Computed values

CrSCl, sheet, two layers, parallel, Cl over Cr | r2SCAN+rVV10 | net magnetic moment μ 1.00 Bohr magnetons per atom
MgGeSbAs [P-4], 2 + 2 superlattice | HSE | average volume per atom 27.7 Å3/atom